Simulation summary

HSE06 predicts that N on O's site next to P on Si's site in ZrSiO4 [I41/amd] (charge -1, spin 1/2, about C1 symmetry, nucleus: P with 3 O at 1.55 to 1.57 Å and 1 N at 1.56 Å, part of the defect, 3.68 Å from the atom with the most spin) (remark: this charge is never the stable one) has a net spin on the atom (in its Voronoi cell) of 0.006 electrons, a net p spin on the atom (in its PAW sphere) of 0.002 electrons and a net d spin on the atom (in its PAW sphere) of 0.003 electrons. transition-state theory with Eckart tunneling on r²SCAN-D4//ωB97X-D3(BJ) predicts that GeCl₄ + CH₃CH(CH₃)OH → GeCl₃OCH(CH₃)₂ + HCl (gas-phase protonolysis) (remark: the same calculation in ωB97M-V missed its lab check on rates) has a log10 of the rate constant in cm³ molecule⁻¹ s⁻¹ (100 °C, high-pressure limit) of -22.0, a log10 of the rate constant in cm³ molecule⁻¹ s⁻¹ (200 °C, high-pressure limit) of -20.6, a log10 of the rate constant in cm³ molecule⁻¹ s⁻¹ (300 °C, high-pressure limit) of -19.6 and a log10 of the rate constant in cm³ molecule⁻¹ s⁻¹ (400 °C, high-pressure limit) of -18.9. rev-vdW-DF2 gives the band of the wag of CH2 bonded to C and Ir (one mode per cell) at the reacting site after the step Pt(MeCp)Me3 → C9H15Pt* + H* (Pt(MeCp)Me3 dissociates at a C-H bond of the ring's methyl) on bare Ir(111) (1.0 nm² cell) (remark: not checked against measurements; the product may have lower forms) an infrared intensity (per cell, field normal to the surface) of 1.2 km/mol. r²SCAN+rVV10 predicts that the reaction Zr(CF3COO)4* + 4 H* (on O) → Zr vacancy holding 4 H + Zr(CF3COO)4(g) at a top Zr atom (originally bonded to 6 O) on bare monoclinic ZrO2(-111) (1.33 nm² cell) (remark: not checked against measurements; a state may be metastable) has a desorption energy of the etch product of 6.69 eV.